Computed values

Task: estimate the DFT-r2SCAN result for MoCo10B3 (space group Fm-3m).
Answer: formation energy -0.10 eV/atom